Simulation summary

At the r2SCAN+rVV10 level, scheelite-type KTcO4 in I41/a shows a calculated density of 3.43 g/cc, a signed distance to the hull of all other phases (positive above) of -154 meV per atom and an E_coh of 5.03 eV/atom.
As measured, Ge3N4 (hexagonal) has a density of 5.25 g/cm³ (powder, 298 K). At the r2SCAN level, Ge3N4 in #12 shows a calculated density of 6.15 g/cc, a signed distance to the hull of all other phases (positive above) of 192 meV per atom and an E_coh of 4.37 eV/atom.
At the r2SCAN level, La2C2Te in #12 shows a calculated density of 6.01 g/cc, a signed distance to the hull of all other phases (positive above) of -74 meV per atom and a D(E_F) of 0.38 per eV per atom.
According to r2SCAN, Mo2I3Cl3 in Cc has a calculated density of 4.41 g/cc, a signed distance to the hull of all other phases (positive above) of 45 meV per atom and an E_coh of 3.13 eV/atom.
At the r2SCAN level, CuAlF5 in #10 shows a calculated density of 3.78 g/cc and an E_coh of 4.67 eV/atom.
At the LDA level, Th7Ru3 in #186 shows a calculated density of 12.66 g/cc and a D(E_F) of 1.04 per eV per atom.
Measurements on MnBr2 (CdI2 type, P-3m1) find a density of 4.385 g/cm³ (298 K, pycnometry in toluene) and a cohesive energy of 209.4 kcal/mol. At the r2SCAN+rVV10 level, MnBr2 in #162 shows a calculated density of 4.69 g/cc, a signed distance to the hull of all other phases (positive above) of 44 meV per atom and an E_coh of 3.32 eV/atom.
At the r2SCAN+rVV10 level, P4O9 in #167 shows a calculated density of 2.80 g/cc, a signed distance to the hull of all other phases (positive above) of 45 meV per atom and an E_coh of 5.09 eV/atom.